DFT results

With r2SCAN, we obtain for the H-decorated V_O near the interface between the (100) face of orthorhombic Hf₀.₅Zr₀.₅O₂ and amorphous SiO₂ (5.7 Å into the amorphous SiO2 from interface 1) (remark: one site in one model; the passivant doesn't stay bonded at the defect; includes a wider rearrangement of the stack; the same calculation in HSE06 missed its lab check) a CTL (+3/+1) relative to the o-Hf₀.₅Zr₀.₅O₂ VBM of 1.45 eV.
With HSE06, we obtain for an O vacancy near the interface of orthorhombic Hf0.5Zr0.5O2(100) on amorphous Al2O3 (2.3 Å into the amorphous Al2O3 from interface 1, at a site bonded to 3 Al) (remark: one site in one model; a lower structure may be missing; this method missed its lab check) a CTL (+2/0) relative to the o-Hf₀.₅Zr₀.₅O₂ VBM of 4.08 eV, an ε(+2/0) below the CBM of orthorhombic Hf₀.₅Zr₀.₅O₂ of 1.48 eV, a (+2/0) charge transition level above the VBM of amorphous Al₂O₃ of 3.67 eV and an Ec − E(+2/0), amorphous Al₂O₃ of 1.77 eV.